Simulation summary

| Crystal | Space group | System | Theory | Remark | Result |
|---|---|---|---|---|---|
| PbSnSi₄C₃Ge₃ | Cm | - | r2SCAN | - | formation energy from the elements 0.46 eV/atom |
| TiHfGe₂Si₂ | C2 | - | WC | - | calculated bandgap energy 0.00 eV |
| Ti2NbN3 | I4/mmm | (001) surface, 12.8 Å film | LDA | - | work function 3.61 eV |
| AlInS₃ | Cm | free-standing 2D crystal, 1L nanosheet | revPBE+D3(BJ) | doubtful | EA 5.02 eV |
| C49 ZrSi₂ | - | tin atom occupying a silicon lattice site (next to 4 Si and 4 Zr), biaxial ε_∥ = +1.2% on (001), doping level 1/20 | r2SCAN | - | density of states N(E) averaged over approximately E_F ± 0.4 eV 0.235 states/eV per atom |
| (112̄0) AlB2-type MgB₂ surface | P6/mmm | 4.6 Å thick film | r2SCAN | - | work function 4.34 eV |
| Al₆N₅P | P3m1 | neutral nitrogen vacancy (site 1 of 5), relative to the pure elements, supercell of 36 atoms | PET-OMat-S (machine-learned potential) | - | E_form 4.92 eV |
| ZrPI | P3m1 | - | PBE+D3(BJ) | - | bulk elastic modulus 33 GPa |